O4TeZn (space group Cmmm, orthorhombic); r²SCAN; elongation of the equilibrium crystal shape: 1.03; flatness of the Wulff polyhedron: 4.08; relative area of the most exposed facet family in the Wulff construction: 66 %; Wulff-averaged surface energy: 0.562 J/m^2; formation energy of a 5 nm nanoparticle: -1.159 eV atom⁻¹; particle sphericity from the Wulff construction: 0.67
AlHf3N (space group Cmcm, orthorhombic); r2SCAN+rVV10; elongation of the equilibrium crystal shape: 1.01; flatness of the Wulff polyhedron: 1.05; relative area of the most exposed facet family in the Wulff construction: 31 %; Wulff-averaged surface energy: 2.39 J/m^2; formation energy of a 5 nm nanoparticle: -0.774 eV atom⁻¹; particle sphericity from the Wulff construction: 0.95